DFT results

With GGA-PBEsol, we obtain for Ca2GeO6V (P4/mmm) an E_f of -2.58 eV/atom.
Calculations on O4SiSn (Pnc2) with SevenNet-0 (machine-learned potential) (remark: doubtful: it relaxed to a cell whose proportions differ from the given one's by over 8%) yield an E_f of -2.03 eV/atom.
Calculations on Ga6NbV (C2/m) with MACE-MPA-0 (machine-learned potential) yield an E_f of -0.22 eV/atom.
Calculations on CaCl5Ti (C2/c) with LDA (remark: doubtful: it includes the strain energy of another functional's geometry) yield an E_f of -2.09 eV/atom.
With PET-OMAD-S (machine-learned potential), we obtain for HfN4Zr3 (P-3m1) (P-3m1 ordered phase, 25% dissimilar pairs) an E_f of -1.93 eV/atom.
With GGA-PBE, we obtain for BaBi6Sr (P4/mmm) (remark: doubtful: it includes the strain energy of another functional's geometry) an E_f of -0.44 eV/atom.
With SevenNet-0 (machine-learned potential), we obtain for SnHfSi2S8 (Pmmm) an E_f of -0.48 eV/atom.
Calculations on O10Sn3Ti2 (Cmm2) with GGA-PBEsol (remark: doubtful: it includes the strain energy of another functional's geometry) yield an E_f of -2.31 eV/atom.
Calculations on Mo3Pt2RuSi3 (P3m1) with WC (remark: doubtful: it includes the strain energy of another functional's geometry) yield an E_f of -0.12 eV/atom.
With r²SCAN, we obtain for CoNi6Pd (P4/mmm) an E_f of 0.01 eV/atom.
With PBE+U, we obtain for V8Co2O15F5 (Amm2) an E_f of -2.46 eV/atom.
Calculations on GaInTe2 (Pmn21) with GGA-PBEsol yield an E_f of -0.23 eV/atom.
With r²SCAN, we obtain for AlBiLa2O6 (P4/mmm) (remark: doubtful: it includes the strain energy of another functional's geometry) an E_f of -2.60 eV/atom.
With PET-OMat-S (machine-learned potential), we obtain for Cs2BaTiS4 (P-3m1) an E_f of -1.16 eV/atom.
With GGA-PBE, we obtain for W2MoO9 (Cmmm) an E_f of -2.04 eV/atom.
Calculations on ScGaN2 (C2/m) with PET-MAD-S 1.6 (machine-learned potential) yield an E_f of -1.18 eV/atom.
With GGA-PBE, we obtain for NbSi8Ti2V (Pmm2) an E_f of -0.45 eV/atom.
Calculations on Ga4InN5 (R-3m) with MACE-MPA-0 (machine-learned potential) yield an E_f of 0.06 eV/atom.
With LDA, we obtain for an ultrathin sheet of niobium(IV) selenide an E_f of -0.83 eV/atom.
With LDA, we obtain for Bi2Ge2O5 (P-3m1) (remark: doubtful: it includes the strain energy of another functional's geometry) an E_f of -1.02 eV/atom.
With PET-MAD-S 1.6 (machine-learned potential), we obtain for CdPbSSe (Pmm2) an E_f of -0.58 eV/atom.
With GGA-PBEsol, we obtain for CoS2SbTe2 (P-6m2) an E_f of 0.00 eV/atom.
Calculations on Au2S3Sn (Imm2) with GGA-PBE yield an E_f of -0.03 eV/atom.
With GGA-PBEsol, we obtain for Nb2MnFe (P4/mmm) an E_f of -0.12 eV/atom.
With r²SCAN+D3(BJ)-ATM, we obtain for Si5Ta2Ti2Zr (R3m) an E_f of -0.37 eV/atom.
Calculations on AsGaP2Se6 (P21) with LDA (remark: doubtful: it includes the strain energy of another functional's geometry) yield an E_f of -0.05 eV/atom.
With LDA, we obtain for AlInO6Rb6 (Cm) (remark: doubtful: it includes the strain energy of another functional's geometry) an E_f of -1.88 eV/atom.
Calculations on MoO5W (Amm2) with PBE+rVV10L (remark: doubtful: it includes the strain energy of another functional's geometry) yield an E_f of -2.05 eV/atom.
Calculations on CoFeNi2 (R3m) with GGA-PBEsol yield an E_f of 0.08 eV/atom.
With PET-MAD-S 1.6 (machine-learned potential), we obtain for HfN4NbTi2 (P2/m) an E_f of -1.76 eV/atom.
Calculations on K2Mn3O6Rb3 (I-42d) with PBE+U yield an E_f of -1.63 eV/atom.
With PET-OMat-S (machine-learned potential), we obtain for NaLiP2Se4 (Cm) an E_f of -0.46 eV/atom.